CdCuO2 (P4/nmm, tetragonal) was studied in r2SCAN+rVV10, where its formation energy per atom equals -0.7 eV atom⁻¹.
Within PBEsol, K3Sb2Cl9 (P321, trigonal) is found to have a formation energy per atom of -1.4 eV atom⁻¹.
Within PBEsol, Mg2PtPb (P63/mmc) is found to have a formation energy per atom of -0.4 eV atom⁻¹.
TaNbCN (P63mc) was studied in LAK (remark: doubtful: it includes the strain energy of another functional's geometry), where its formation energy per atom equals -0.9 eV atom⁻¹.
LiGeH3O3 (Pna21, orthorhombic) was studied in PBE+D3 (remark: doubtful: it includes the strain energy of another functional's geometry), where its formation energy per atom equals -1.1 eV atom⁻¹.
Within PET-MAD-S 1.6 (machine-learned potential), LuCuPF (R3m) is found to have a formation energy per atom of -1.9 eV atom⁻¹.
Within PBE, B4NP3 (R3m) is found to have a formation energy per atom of -0.3 eV atom⁻¹.
Within PBEsol, TiWRu3Ni3 (Pmm2, orthorhombic) (remark: doubtful: it includes the strain energy of another functional's geometry) is found to have a formation energy per atom of -0.2 eV atom⁻¹.
W6Fe6C (Fd-3m) was studied in PBE, where its formation energy per atom equals -0.1 eV atom⁻¹.
Sr2Zn3As2O2 (I4/mmm, tetragonal) was studied in SevenNet-0 (machine-learned potential), where its formation energy per atom equals -1.3 eV atom⁻¹.
MgZn3O4 (P3m1) was studied in RPBE (remark: doubtful: it includes the strain energy of another functional's geometry), where its formation energy per atom equals -1.7 eV atom⁻¹.
Li4AgI5 (R-3m, rhombohedral) was studied in r2SCAN (remark: doubtful: it includes the strain energy of another functional's geometry), where its formation energy per atom equals -1.3 eV atom⁻¹.
Within SevenNet-0 (machine-learned potential), ThCo2H2 (P6/mmm, hexagonal) is found to have a formation energy per atom of -0.2 eV atom⁻¹.
CuZnO2 (P4mm, tetragonal) was studied in r2SCAN+rVV10, where its formation energy per atom equals -0.9 eV atom⁻¹.
C11Si (Cm, monoclinic) was studied in PBEsol (remark: doubtful: it includes the strain energy of another functional's geometry), where its formation energy per atom equals 0.3 eV atom⁻¹.
Cd2ZnBr6 (P-3m1, trigonal) was studied in PBE+D3(BJ), where its formation energy per atom equals -1.0 eV atom⁻¹.